Simulation summary

Calculations on the reaction H2O(g) + H* → OH* + H2(g) (exchange with a surface group; the molecule's H atom bonds to the surface group's H atom, and the rest of the molecule stays on the surface) at a surface Ga atom on otherwise uncovered (10-10) surface of GaN (lateral cell area of 1.32 nm²) with r2SCAN+rVV10 yield a zero-point correction to the reaction energy (from the separated reactants to the separated products) of -0.13 eV. With r2SCAN+rVV10, we obtain for the ligand transfer F* + TiCl4 → Cl* + TiFCl3, which hands Cl to a top Al atom (originally bonded to 6 F; already with 1 Cl in place of as many F) on α-AlF3(01-12) at its sixfold site (1.92 nm² cell) (remark: the ligand ends on another atom) a zero-point correction to the reaction energy (from the separated reactants to the separated products) of -0.01 eV. With r2SCAN+rVV10, we obtain for the reaction Hf-O + NH3 → Hf-NH2 + H-O of one molecule with one Hf-O bond in amorphous HfAl2O5 (at one 3.89 Å bond picked for a low transition state, with the attacked Hf bonded to 6 O, and the leaving O to 1 Al and 2 Hf at angles of 64°, 67° and 134° to the bond) (remark: a learned potential made the glass; other bonds change too; the attacked bond doesn't fully break; counted from a lower form of the glass) a zero-point correction to the reaction energy (from the free gas and the empty glass) of 0.13 eV. With r2SCAN+rVV10, we obtain for the etch step (*Ge)(*GeH)2Ge• + FNO(g) → (*Ge)(*GeH)2GeF + NO(g) (the dangling bond taking F from FNO) on Ge(110), with one H on each top Ge atom (1.36 nm² cell) a zero-point correction to the reaction energy (from the separated reactants to the separated products) of -0.02 eV. Calculations on the ligand transfer Cl* + Zn(C2H5)2 → C2H5* + ZnCl(C2H5), which hands C2H5 to a top Hf atom (originally bonded to 4 O and 3 Cl) on chlorinated monoclinic HfO2(-111), with 9.2 Cl per nm² (1.31 nm² cell) with r2SCAN+rVV10 (remark: a far lower form of the product probably exists; includes the strain of a crowded layer; the product has a lower form) yield a zero-point correction to the reaction energy (from the separated reactants to the separated products) of -0.01 eV. With r2SCAN+rVV10, we obtain for the reaction AlMe3 → AlMe2* + Me* (dissociative adsorption) on bare Ti(0001) surface (lateral cell area of 1.19 nm²) (remark: other bonds change too; r2SCAN+rVV10's magnetism here may be an artefact) a zero-point correction to the reaction energy (from the separated reactants to the product) of -0.02 eV. Calculations on the etch step COF2(g) → COF (on 1 Al and 1 N) + F (on 1 Al), with the surface's Al-N formed, and Al-N parted (COF2 breaking its C-F bond) on bare AlN(10-10) slab (0.93 nm² slab model) with r2SCAN+rVV10 (remark: crowded by its periodic images) yield a zero-point correction to the reaction energy (from the separated reactants to the product) of 0.03 eV. Calculations on the reaction O-AlMe(OiPr)* + OH → O-Al(OH)(OiPr)* + Me (ligand's substitution by a radical; following O-H* + AlMe2(OiPr) → O-AlMe(OiPr)* + CH4; the grafted Al is bonded to one O and one OH of the surface) on α-cristobalite SiO2(101) surface with a single-silanol density of 4.9 nm⁻² (lateral cell area of 1.63 nm²) with r2SCAN+rVV10 yield a zero-point correction to the reaction energy (from the separated reactants to the separated products) of -0.02 eV. Calculations on the etch step F2(g) → 2 F (each on 2 Sr) (F2 breaking its F-F bond) on SrTiO3(001) (tetragonal phase, SrO termination, no adsorbates) (A = 1.21 nm² per surface cell) with r2SCAN+rVV10 yield a zero-point correction to the reaction energy (from the separated reactants to the product) of 0.02 eV. Calculations on the reaction Ga-O + CH3OH → Ga-OCH3 + H-O of one molecule with one Ga-O bond in a-InGaZnO4 (at a single typical bond 2.01 Å long, where the attacked gallium has 5 Ga–O bonds and the leaving oxygen has 2 O–Ga and 2 O–Zn bonds, the reacting one at 89°, 106° and 126° to the others) with r2SCAN+rVV10 (remark: a learned potential made the glass; other bonds change too; the molecule falls apart with no barrier; includes a lasting rearrangement of the glass) yield a zero-point correction to the reaction energy (from the free gas and the empty glass) of 0.08 eV. With r2SCAN+rVV10, we obtain for the reaction GeCl4(g) + H* → GeCl3* + HCl(g) (exchange with a surface group; the two bonds swap partners) at a surface Sn atom next to Ge on H-covered Ge(001)-2×1 (lateral cell area of 2.56 nm²) a zero-point correction to the reaction energy (from the separated reactants to the separated products) of -0.02 eV. With r2SCAN+rVV10, we obtain for the reaction SiH4(g) → SiH3* + H* (dissociative adsorption) at two atoms of one trimer (bare As and bare As) on (111)B-oriented GaAs with a clean 2×2 surface (lateral cell area of 1.66 nm²) (remark: other bonds change too) a zero-point correction to the reaction energy (from the separated reactants to the product) of 0.02 eV.